Formula & Symmetry & Case & Theory & Remark & Theoretical E_gap [eV] \\
\hline
Ti2TaNbCu8 & No. 12 & -2% (010) biaxial strain & r2SCAN+SOC & - & 0.00 \\
Tl2Te5 & No. 87 & - & revM06 & - & 2.04 \\
MgCd3Te4 & P3m1 & on the lattice of MgZn3Te4 & evGW0@r2SCAN & - & 2.70 \\
BaPtGa & No. 194 & keeping the SrPtGa lattice & MS2 & - & 0.00 \\
TiPSe & No. 71 & - & HISS+SOC & - & 0.00 \\
RbRhTe2 & No. 166 & - & HSE06 & - & 1.05 \\
Zr2TiSe6 & C2/m & - & HISS & doubtful & 0.98 \\
FrAu2CuSe2 & No. 12 & - & HISS & - & 2.32 \\
CdBe3Te4 & No. 160 & - & HSE06 & - & 2.00 \\
TiAuAl & No. 187 & - & LDA & - & 0.00 \\
Mg2GaBiO6 & No. 146 & - & r2SCAN & - & 1.84 \\
PbCd3SSe3 & No. 25 & - & PBEsol & - & 0.86 \\
Mo3Ag & No. 65 & - & LDA & - & 0.00 \\
Zr6PtAg & Pm-3 & - & HSE06 & - & 0.00 \\
K2TlTaSe4 & I-42m & -3.6% biaxial strain in the (001) plane & r2SCAN+D3(BJ)+SOC & - & 2.20 \\
ZrTiPt2Si2 & P-4m2 & -2.4% biaxial strain in the (100) plane & B1WC & - & 1.79 \\
LaYMo2N6 & Pm & +2.4% uniaxial strain along [001] & M06-HF & - & 7.81 \\
MgCdZn2S4 & P3m1 & - & PBEsol & - & 1.64 \\
Sc3NiAl5 & No. 189 & - & HSE06 & - & 0.00 \\
CsCaLaCl6 & No. 149 & - & DSH & - & 9.38 \\
CuAu2NiIn & No. 156 & keeping the CuAu2AgIn lattice & LDA & - & 0.00 \\
Ca4N2ClI & No. 166 & - & HSE06 & - & 3.38 \\
Ru4NiPdAl4 & No. 38 & - & r2SCAN+rVV10 & - & 0.00 \\
Sr2MnSnO6 & No. 87 & +1.2% (001) biaxial strain & PBEsol+DMFT & - & 2.07 \\
Zr3CoZn2 & P4/mmm & - & HSEsol & not the ground state; doubtful & 0.00 \\
CuInAg & P21/m & on the lattice of CuInSn & optB86b-vdW & - & 0.00 \\
Ag2CdSnBr6 & No. 146 & keeping the Na2CdSnBr6 lattice & GW (G0W0 from r2SCAN) & - & 3.46 \\
AlPt2In & No. 63 & - & HISS & - & 0.00 \\
Cd3HgZn3S7 & R3m & - & r2SCAN & - & 1.08 \\
CuAgZnSiSe4 & No. 82 & - & HSE06 & - & 1.44 \\
Ba5P4 & No. 64 & -1.5% (001) biaxial strain & DD-r2SCANH & - & 1.74 \\
Pb2HgSnSe4 & No. 10 & - & HSE06 & - & 0.00 \\